Computed values

| formula | symmetry | system | theory | Ca–S nearest-neighbour bond length for charge 0 [angstrom] | Δr(Ca) from the lattice site, q = 0 [angstrom] | Ca–S nearest-neighbour bond length for charge -1 [angstrom] | Δr(Ca) from the lattice site, q = -1 [angstrom] |
|---|---|---|---|---|---|---|---|
| 3R-MoS$_2$ | R3m | substitutional calcium on the molybdenum site | HSE06 | 2.61 | 0.02 | 2.61 | 0.03 |